| compound | system | method | remark | result |
|---|---|---|---|---|
| O vacancy close to the interface between SiO2 and 4H-SiC(11-20) | 4.7 Å into the amorphous SiO2 from interface 2, at a site bonded to 2 Si, Fermi level at the VBM of 4H-SiC, against O2 molecules | HISS | one site in one model; not checked against measurements | formation energy of the +1 charge state 5.27 eV; formation energy of the 0 charge state 5.76 eV |
| SiCl2CH3 adsorbed on Cu(111) | - | optB88-vdW//rev-vdW-DF2 | the same calculation in rev-vdW-DF2 missed its lab check | ΔE_form (ref. CH4(g), SiH4(g), HCl(g), H2(g)) -2.26 eV |